Formula	Symmetry	Method	Remark	Result
orthorhombic Gd2 Ge4 Ti3	Pnma, no. 62	r²SCAN	-	average Bader volume per Gd atom 17.8 Å3; average Bader volume per Ti atom 12.0 Å3; average Bader volume per Ge atom 25.0 Å3
tetragonal Cu3 Hf5	P4/mmm, no. 123	r²SCAN	metallic, and in good metals electrons carry most of the heat	Pugh's ratio B/G 2.28; longitudinal wave velocity 4.01 km/s; transverse wave speed c_T 2.11 km/s; average elastic wave velocity v_m 2.36 km/s; Θ_D 268 K; amorphous limit of the lattice thermal conductivity 0.67 W m⁻¹ K⁻¹
NiAs-type MnSb	P6_3/mmc, no. 194	r²SCAN	-	average Bader volume per Mn atom 13.6 Å3; average Bader volume per Sb atom 29.6 Å3
Cu4CoBr6F	Cm	HSE06	-	theoretical single-spin-channel band gap 2.70 eV